[r²SCAN ΔSCF on r²SCAN+rVV10 geometries] clean TiN(100) slab, N atom (bonded to 2 C and Zr) of intact adsorbed Zr(NMe2)4, adsorption density 0.86 nm⁻² (remark: not checked against measurements): initial-state part of the N 1s shift (relative to N bonded to 2 C and Zr in gaseous Zr(NMe2)4, after adding the adsorbate-free surface's work function) = 0.07 eV
[r²SCAN ΔSCF on r²SCAN+rVV10 geometries] Ru(0001) fully covered with fcc-site H, N atom (in C2H7N, which has no bond to the surface; bonded to H and 2 C) of reacted Sn(NMe2)4 (split into C6H18N3Sn (on Ru) and C2H7N (with H from the slab, with no bond to the surface)), adsorption density 0.99 nm⁻² (remark: not checked against measurements; other products may be lower): N 1s initial-state CLS (vs. N bonded to 2 C and Sn in gas-phase TDMASn, adsorbate-free surface work function added) = 1.66 eV